Calculations on Kr (Fm-3m) with LDA yield a cell volume per atom of 37.8 Å³ per atom.